Simulation summary

formula & space group & case & functional & remark & substitution energy [eV] \\
\hline
D03 Mn$_3$Si & - & Sn$_\text{Mn}$ defect (next to 8 Mn), substitution level 1/24 & PET-OMat-S (machine-learned potential) & - & 2.52 \\
Y$_6$In$_2$CO & No. 225 & S$_\text{O}$ defect, substitution level 1/4 & r²SCAN & - & 2.93 \\
ScInSe$_2$ & No. 160 & Br$_\text{Se}$ defect (site 2 of 2), substitution level 1/14 & PET-MAD-S 1.6 (machine-learned potential) & - & -0.29 \\
antiperovskite Rb$_3$AuO & - & Se$_\text{O}$ defect, substitution level 1/7 & DFT-LDA & doubtful: it includes the strain energy of another functional's geometry & 0.84 \\
LaPt$_2$Ag$_3$ & No. 191 & Y$_\text{La}$ defect, substitution level 1/6 & HSE & - & 0.35 \\
PtPd$_6$Ag & No. 225 & Fe$_\text{Pd}$ defect, substitution level 1/24 & OFR2 & doubtful: it includes the strain energy of another functional's geometry & -0.41 \\
Pt$_2$CuAl & No. 123 & Si$_\text{Al}$ defect, substitution level 1/8 & GGA-PBEsol & - & 0.97 \\
Ca$_4$Al$_6$O$_{13}$ & No. 217 & Hg$_\text{Al}$ defect, substitution level 1/12 & HSE & doubtful: it includes the strain energy of another functional's geometry & 10.59 \\
CrB-type TaB & - & vanadium replacing tantalum, substitution level 1/14 & SevenNet-l3i5 (machine-learned potential) & - & 0.37 \\
Ga6Al2N5P3 & Cm & As substituting for P (site 3 of 3), 1 in 6 & r²SCAN & - & 0.75 \\
H$_6$AlO$_4$Br & No. 15 & S$_\text{Br}$ defect, substitution level 1/4 & BEEF-vdW & doubtful: it includes the strain energy of another functional's geometry & 2.77 \\
Ti$_2$Mo$_2$C$_3$ & No. 166 & N$_\text{C}$ defect (next to 6 Ti), substitution level 1/12 & r2SCAN+SOC & - & -2.20 \\
BaZn$_3$Ga$_4$ & No. 123 & Pb$_\text{Ga}$ defect, substitution level 1/16 & r2SCAN+SOC & - & 0.33 \\
TiGeN$_2$O & No. 9 & Si$_\text{Ge}$ defect, substitution level 1/6 & MACE-MPA-0 (machine-learned potential) & - & -2.58 \\
zinc-blende BP & No. 216 & Cl$_\text{P}$ defect, substitution level 1/27 & GGA-PBEsol & - & 4.43 \\
SnHg3Se4 & I-42m & Cu substituting for Sn, 1 in 4 & PET-MAD-S 1.6 (machine-learned potential) & - & -0.84 \\
Hf$_3$Zr$_3$CN$_3$ & No. 1 & Ta$_\text{Zr}$ defect (next to 2 C and 4 N), substitution level 1/9 & HSE & doubtful: it includes the strain energy of another functional's geometry & 1.20 \\
MgLa$_2$PtO$_6$ & No. 14 & Cu$_\text{Mg}$ defect, substitution level 1/4 & r²SCAN & - & 5.04 \\
Sn$_2$GeSeTe$_2$ & No. 156 & Bi$_\text{Se}$ defect (next to 6 Sn), substitution level 1/6 & GGA-PBEsol & - & 1.31 \\
MgAl2O4 & Cmcm & Zn substituting for Mg, 1 in 6 & GGA-PBEsol & - & 2.96 \\
CaSnO$_3$ & No. 148 & Y$_\text{Ca}$ defect, substitution level 1/8 & r²SCAN & - & 0.20 \\
TaMo3 & P4/nmm & Zr substituting for Ta, 1 in 8 & HSE & - & 0.64 \\
hexagonal GaTe & - & P$_\text{Te}$ defect, substitution level 1/16 & HSE06+D3(BJ) & doubtful: it includes the strain energy of another functional's geometry & 1.06 \\
Ba$_2$RuFeO$_6$ & No. 225 & Ir$_\text{Fe}$ defect, substitution level 1/4 & r²SCAN & not the ground state; doubtful: it includes the strain energy of another functional's geometry & 2.62 \\
BeO & No. 136 & Ru$_\text{Be}$ defect, substitution level 1/16 & HSE & - & 8.92 \\
ZrSeTe & Cm & Sb substituting for Te (site 1 of 4), 1 in 12 & HSE06+D3(BJ) & - & 1.64 \\
ordered chalcopyrite ZnSnP$_2$ & - & Ta$_\text{Zn}$ defect, substitution level 1/8 & r2SCAN+D3(BJ) & - & 2.02 \\
MgNiP & No. 194 & Se$_\text{P}$ defect, substitution level 1/8 & r²SCAN & - & 0.15 \\
Fr2VOF5 & I4mm & N substituting for O, 1 in 4 & HSE & doubtful: it includes the strain energy of another functional's geometry & 5.32 \\
ZrSn3S6Se2 & P3m1 & As substituting for S (site 4 of 6), 1 in 18 & r2SCAN+rVV10 & - & 2.16 \\
orthorhombic ZnSiN2 & Pna21 & Ag substituting for Zn, 1 in 8 & SevenNet-0 (machine-learned potential) & - & 2.90 \\
RuNi$_4$Si$_{10}$ & No. 12 & Pt$_\text{Ni}$ defect (site 2 of 2), substitution level 1/12 & GGA-PBEsol & - & -0.10 \\